{"formula": "Li2BaTh3Ge4", "sg": "R-3m", "case": "(0001) surface, alt. termination", "xc": "r²SCAN", "surface formation energy [J/m2]": 0.77}
{"formula": "Pt2ZrAl", "sg": "Fm-3m", "case": "(111) surface", "xc": "r²SCAN", "surface formation energy [J/m2]": 1.31}